{"compound": "perovskite-phase CaTiO₃ with 1 magnesium and 2 niobium co-substituted for titanium in every 8 formula units", "system": "most favorable arrangement found, cell and ions relaxed, space group P1, referred to pseudo-cubic axes a ≤ b ≤ c", "method": "DFT-LDA", "remark": "the same calculation in PBEsol on the r2SCAN+rVV10 structure missed its lab check", "ε∞ along a": 5.71, "ion-clamped dielectric constant along b": 5.74, "optical dielectric constant along the c axis": 5.63}
{"compound": "8-formula-unit BaZrO₃ perovskite supercell with 1 C substituted for Zr", "system": "stress-free, space group Cm, pseudocubic axes a ≤ b ≤ c", "method": "DFT (PBEsol)", "remark": "the same calculation in PBEsol on the r2SCAN+rVV10 structure missed its lab check", "ε∞ along a": 4.62, "ion-clamped dielectric constant along b": 4.65, "optical dielectric constant along the c axis": 4.65}